Simulation summary

[r2SCAN ΔSCF on HSE06 geometries] SiO2-covered Si(110), Si atom (bonded to 3 O at 1.60 to 1.62 Å and 1 Si at 2.34 Å; bonded to the added O; 1.4 Å into the amorphous SiO2 from the interface) at a Si dangling bond (backed by two O and one Si) with added O (charge -1; 1.8 Å into the amorphous SiO2 from the interface) in a stack (remark: atoms' shifts narrowly missed their lab check; one small model of the interface; the frozen core made Si's shifts 12% too large in test molecules; includes this model's interface dipole): core-level Si 2p binding-energy shift (relative to the mean line inside the Si without the defect) = 2.32 eV